Simulation summary

Ca2Mg2AsSe2Cl (Imm2, No. 44) by MVS (remark: doubtful) => electron effective mass 0.30 electron masses
CdPb2S3 (Immm), +1.6% biaxial strain in the (001) plane, other dimensions held by GW (G₀W₀@r²SCAN) => calculated smallest direct gap 1.912 eV
LaTaSi3 (P6_3/mmc, No. 194) by r2SCAN => phonon-limited resistivity at 300 K 48.5 μΩ cm
In2GaAsBi2 (Cm, No. 8) by PET-OMat-S (machine-learned potential) (remark: without LO-TO splitting) => highest zone-center phonon 137 cm⁻¹